Within r2SCAN+rVV10, C18H38Cl4CrO4Zn2 (space group P-1, #2) is found to have a 45 component of the elastic stiffness tensor in Voigt notation of -1.3 GPa, a 46 component of the elastic stiffness tensor in Voigt notation of -0.6 GPa and a 56 component of the elastic stiffness tensor in Voigt notation of -0.4 GPa.

Ti4NbZn (space group C2/m) was studied in r2SCAN, where its 11 component of the elastic stiffness tensor in Voigt notation equals 196 GPa, its 12 component of the elastic stiffness tensor in Voigt notation equals 94.1 GPa, its 13 component of the elastic stiffness tensor in Voigt notation equals 69.1 GPa, its 22 component of the elastic stiffness tensor in Voigt notation equals 140 GPa, its 23 component of the elastic stiffness tensor in Voigt notation equals 119 GPa and its 33 component of the elastic stiffness tensor in Voigt notation equals 186 GPa.

Within r2SCAN, BaTiAs2O8 (space group C2/m, #12) is found to have a 46 component of the elastic stiffness tensor in Voigt notation of -11.6 GPa.

Within r2SCAN, MoW2Ta6 (space group C2/m, #12) is found to have a 11 component of the elastic stiffness tensor in Voigt notation of 351 GPa, a 12 component of the elastic stiffness tensor in Voigt notation of 176 GPa, a 13 component of the elastic stiffness tensor in Voigt notation of 180 GPa, a 22 component of the elastic stiffness tensor in Voigt notation of 348 GPa, a 23 component of the elastic stiffness tensor in Voigt notation of 166 GPa and a 33 component of the elastic stiffness tensor in Voigt notation of 336 GPa.

Zn4Ir (space group C2/c, #15) was studied in r2SCAN, where its 11 component of the elastic stiffness tensor in Voigt notation equals 255 GPa, its 12 component of the elastic stiffness tensor in Voigt notation equals 97.2 GPa, its 13 component of the elastic stiffness tensor in Voigt notation equals 86.7 GPa, its 22 component of the elastic stiffness tensor in Voigt notation equals 219 GPa, its 23 component of the elastic stiffness tensor in Voigt notation equals 98.6 GPa and its 33 component of the elastic stiffness tensor in Voigt notation equals 210 GPa.

CsMgCl3 (space group P63/mmc) was studied in r2SCAN+rVV10, where its 11 component of the elastic stiffness tensor in Voigt notation equals 36.9 GPa, its 12 component of the elastic stiffness tensor in Voigt notation equals 12.7 GPa, its 13 component of the elastic stiffness tensor in Voigt notation equals 5.8 GPa, its 33 component of the elastic stiffness tensor in Voigt notation equals 63.2 GPa and its 44 component of the elastic stiffness tensor in Voigt notation equals 5.0 GPa.

Ag5Mg5Ba2 (space group Pmmm, #47) was studied in r2SCAN, where its 44 component of the elastic stiffness tensor in Voigt notation equals 18.0 GPa, its 55 component of the elastic stiffness tensor in Voigt notation equals 26.0 GPa and its 66 component of the elastic stiffness tensor in Voigt notation equals 22.4 GPa.

HfPd5Zn4 (space group P4/mmm) was studied in r2SCAN (remark: elastically unstable), where its 11 component of the elastic stiffness tensor in Voigt notation equals 148 GPa, its 12 component of the elastic stiffness tensor in Voigt notation equals 169 GPa, its 13 component of the elastic stiffness tensor in Voigt notation equals 144 GPa, its 33 component of the elastic stiffness tensor in Voigt notation equals 213 GPa, its 44 component of the elastic stiffness tensor in Voigt notation equals 77.5 GPa and its 66 component of the elastic stiffness tensor in Voigt notation equals 77.0 GPa.

InTaTiC (space group P-6m2, #187) was studied in r2SCAN, where its 11 component of the elastic stiffness tensor in Voigt notation equals 320 GPa, its 12 component of the elastic stiffness tensor in Voigt notation equals 94.5 GPa, its 13 component of the elastic stiffness tensor in Voigt notation equals 95.4 GPa, its 33 component of the elastic stiffness tensor in Voigt notation equals 285 GPa and its 44 component of the elastic stiffness tensor in Voigt notation equals 111 GPa.

Within r2SCAN+rVV10, Ag2SbF8 (space group C2/m, #12) is found to have a 44 component of the elastic stiffness tensor in Voigt notation of 5.2 GPa, a 55 component of the elastic stiffness tensor in Voigt notation of 16.8 GPa, a 66 component of the elastic stiffness tensor in Voigt notation of 0.9 GPa, a 15 component of the elastic stiffness tensor in Voigt notation of -7.2 GPa, a 25 component of the elastic stiffness tensor in Voigt notation of 0.6 GPa and a 35 component of the elastic stiffness tensor in Voigt notation of -22.0 GPa.

Within r2SCAN+U, Co3Sr2O8 (space group P-1, #2) is found to have a 24 component of the elastic stiffness tensor in Voigt notation of 9.6 GPa, a 25 component of the elastic stiffness tensor in Voigt notation of 14.7 GPa, a 26 component of the elastic stiffness tensor in Voigt notation of 1.1 GPa, a 34 component of the elastic stiffness tensor in Voigt notation of 12.1 GPa, a 35 component of the elastic stiffness tensor in Voigt notation of 14.4 GPa and a 36 component of the elastic stiffness tensor in Voigt notation of -6.1 GPa.

Ba3Nb2S7 (space group I4/mmm) was studied in r2SCAN+rVV10, where its 11 component of the elastic stiffness tensor in Voigt notation equals 154 GPa, its 12 component of the elastic stiffness tensor in Voigt notation equals 44.2 GPa, its 13 component of the elastic stiffness tensor in Voigt notation equals 40.3 GPa, its 33 component of the elastic stiffness tensor in Voigt notation equals 135 GPa, its 44 component of the elastic stiffness tensor in Voigt notation equals 27.6 GPa and its 66 component of the elastic stiffness tensor in Voigt notation equals 36.5 GPa.